Formula; Space group; System; Theory; Result; lab value
W2O3(BO3)2; Pba2; -; HSE06; calculated energy gap 3.88 eV; -
AgBiS2; R-3m; -; LDA; formation energy from the elements -0.27 eV atom⁻¹; AgBiS2 (phase not stated): formation enthalpy -118.6 kJ/mol (298 K, EMF)
PbMgGe2O6; C2/c; temperature: 300; r²SCAN; "lattice thermal conductivity along the most conductive direction at room temperature (BTE, r2SCAN) 3.68 W/mK; isotopically pure average lattice thermal conductivity at room temperature (r2SCAN, BTE) 3.31 W/mK; mean relative phonon linewidth at room temperature (r2SCAN) 2.4 %; proportion of the phonon thermal conductivity due to interband tunnelling at room temperature in r2SCAN 14 %; 4ph scattering rate Γ_4ph normalised by the total rate for heat-carrying modes at room temperature (BTE with r2SCAN force constants) 7 %; phonon mean free path at which the normalized cumulative κL reaches 0.5 (BTE with r2SCAN, T = 300 K) 38.2 nm"; -
YPO4; I-42m; temperature: 600; Boltzmann equation in PET-MAD, on a structure that the potential relaxed and DFT didn't; "κC/(κP + κC) at 600 K (phonon BTE, ML potential) 5 %; four-phonon scattering fraction for heat-carrying phonons at 600 K (BTE, MLIP) 13 %; κ-weighted median phonon MFP (MLIP, BTE, 600 K) 10.5 nm"; -